Simulation summary

[DFT-r2SCAN] Hf2B2O7 (space group P41212): theoretical density = 7.85 g/cm³, E_coh per atom = 7.23 eV atom⁻¹